4H-silicon carbide in P63mc, No. 186, scandium dopant on a silicon site adjacent to a boron dopant on a silicon site (ScSi–BSi), 4H host, defect with charge -1 and Cs point-group symmetry by HSE06 at r²SCAN's lattice => average B–C bond length over 3 bonds to the defect B 1.721 Å